Formula	Symmetry	System	Method	Remark	Result
TiSi2	Cmcm	C49 structure, axes a < c < b, in tension along [100], other stresses relaxed	r²SCAN	not checked against measurements; approximate; only a few wavevectors were tested	elastic-instability-limited theoretical strength (true stress) 22.7 GPa; tensile ε_eng at instability onset 13.7 %
PtAl2	Fm-3m	fluorite-type structure, in tension along [211], other stresses relaxed	r²SCAN	not checked against measurements; approximate; only a few wavevectors were tested	critical true stress σc (phonon instability occurs first) 7.43 GPa; tensile ε_eng at instability onset 7.1 %